DFT results

tetragonal Ti2MnCoRh2Ga2(101) surface [P-4m2, #115], outermost layer 2 Ti, subsurface 2 Rh; r2SCAN; WF: 3.34 eV
kononovite (NaMg(SO4)F), (100) face, outermost layer O, subsurface O and NaMgSF; r2SCAN; filled surface-state level above Ev: 0.27 eV; empty surface state depth below EC: 0.23 eV; tensile surface stress τ averaged over in-plane directions: 0.9 N/m
SrNb2O6 [P21/c], interstitial O; r2SCAN with HSE06 band edges (remark: further charges may be stable); unpaired electron count at charge +3: 1; unpaired electron count at charge +2: 0.00; unpaired electron count at charge 0: 0.00; unpaired electron count at charge -2: 0.00
tetragonal Sc4AsSe4(001) surface [I4/m, #87], outermost layer Sc4AsSe4, subsurface Sc4AsSe4; r2SCAN; Sc surface-atom displacement along the outward normal, referenced to the slab center: -0.17 angstrom; Se surface-atom displacement along the outward normal, referenced to the slab center: 0.07 angstrom; As surface-atom displacement along the outward normal, referenced to the slab center: 0.30 angstrom